Computed values

PBE+D3(BJ) predicts that a sheet of ZnTiO2Cl2 (space group Pmm2) (1 layer) has a cleavage energy of 0.2 J/m^2.
PBE+D3(BJ) gives a free-standing 2D crystal of NiCoO4 (space group P2/m) (1L) a cleavage energy of 0.3 J/m^2.
PBE+D3 predicts that a sheet of 2H-SnS2 (space group P-3m1) (2 layers) has a cleavage energy of 0.3 J/m^2.
PET-MAD-S 1.6+D3(BJ) (machine-learned potential) gives a free-standing 2D crystal of SnSSe (space group C2/m) (2-layer) a cleavage energy of 0.3 J/m^2.
LDA predicts that a free-standing 2D crystal of carbon (C) (space group R-3m) (3-layer) has a cleavage energy of 0.1 J/m^2.
PBE+D3(BJ) predicts that a free-standing 2D crystal of MoSTe (space group R3m) (2-layer) has a cleavage energy of 0.8 J/m^2.
r2SCAN+D3(BJ) predicts that a free-standing 2D crystal of indium(II) telluride (InTe) (space group R3m) (1L) has a cleavage energy of 0.2 J/m^2.
SevenNet-l3i5+D3(BJ) (machine-learned potential) predicts that a free-standing 2D crystal of NbLuS6 (space group Pm) (2-layer) has a cleavage energy of 0.4 J/m^2.
PBE+D3(BJ) predicts that a free-standing 2D crystal of platinum disulphide (PtS2) (space group P-3m1) (3-layer) has a cleavage energy of 0.6 J/m^2.
PBE+D3 predicts that a sheet of Ga2SeS (space group P-3m1) (3 layers) has a cleavage energy of 0.3 J/m^2.
PBE+D3(BJ) predicts that a free-standing 2D crystal of H4MgCdO4 (space group C2/m) (1L) has a cleavage energy of 0.6 J/m^2.
LDA gives a sheet of TaSe2 (space group P63/mmc) (3 layers) a cleavage energy of 0.2 J/m^2.